Simulation summary

With r2SCAN, we obtain for a crystalline WN/a-HfSiO4 gate stack, with 4.5 interfacial O atoms per nm² (remark: a learned potential made the glass; this method failed its lab check) an effective work function (EWF) of 4.975 eV.
With r2SCAN, we obtain for Ta3Fe on amorphous SiO2 (remark: a learned potential made the glass) an effective work function (EWF) of 3.977 eV and a separated-electrode WF of 3.843 eV.
Calculations on an AlZr/a-HfO2 gate stack with r2SCAN (remark: a learned potential made the glass; this method failed a lab check: effective work function on HfO₂) yield an effective work function (EWF) of 3.465 eV.
Calculations on a crystalline Os3Au/a-ZrO2 gate stack, with 4.5 interfacial O atoms per nm² with r2SCAN (remark: a learned potential made the glass; this method failed its lab check) yield an effective work function (EWF) of 5.171 eV.
Calculations on a largely disordered RuZr/a-HfO2 gate stack with r2SCAN (remark: a learned potential made the glass; this method failed its lab check) yield an effective work function (EWF) of 3.832 eV.
Calculations on a HfPd/a-ZrO2 gate stack with r2SCAN (remark: a learned potential made the glass; this method failed a lab check: effective work function on HfO₂) yield an effective work function (EWF) of 3.779 eV.
With r2SCAN, we obtain for a largely disordered HfNi/a-ZrO2 gate stack, with 2 interfacial O atoms per nm² (remark: a learned potential made the glass; this method failed its lab check) an effective work function (EWF) of 3.492 eV.
With r2SCAN, we obtain for a La3Ru/a-Al2O3 gate stack (remark: a learned potential made the glass; this method failed a lab check: effective work function on HfO₂) an effective work function (EWF) of 3.404 eV.
Calculations on a crystalline V3Ti/a-ZrO2 gate stack with r2SCAN (remark: a learned potential made the glass; this method failed its lab check) yield an effective work function (EWF) of 3.868 eV.
With r2SCAN, we obtain for a crystalline Zr3HfC4/a-HfO2 gate stack, with 4.5 interfacial O atoms per nm² (remark: a learned potential made the glass; this method failed its lab check) an effective work function (EWF) of 3.450 eV.
With r2SCAN, we obtain for a crystalline NbN/a-HfSiO4 gate stack, with 2 interfacial O atoms per nm² (remark: a learned potential made the glass; this method failed its lab check) an effective work function (EWF) of 4.750 eV.
Calculations on a PtTl/a-HfO2 gate stack with r2SCAN (remark: a learned potential made the glass; this method failed a lab check: effective work function on HfO₂) yield an effective work function (EWF) of 4.235 eV.
Calculations on a crystalline Ti3AlN4/a-HfSiO4 gate stack, with 2 interfacial O atoms per nm² with r2SCAN (remark: a learned potential made the glass; this method failed its lab check) yield an effective work function (EWF) of 4.488 eV.
With r2SCAN, we obtain for a crystalline Ru3Re/a-Al2O3 gate stack, with 2 interfacial O atoms per nm² (remark: a learned potential made the glass; this method failed its lab check) an effective work function (EWF) of 5.024 eV.
With r2SCAN, we obtain for a largely disordered TaY/a-Al2O3 gate stack, with 7 interfacial O atoms per nm² (remark: a learned potential made the glass; this method failed its lab check) an effective work function (EWF) of 3.115 eV.
With r2SCAN, we obtain for crystalline MoWN2 on amorphous HfO2 (remark: a learned potential made the glass; this method failed its lab check) an effective work function (EWF) of 4.530 eV.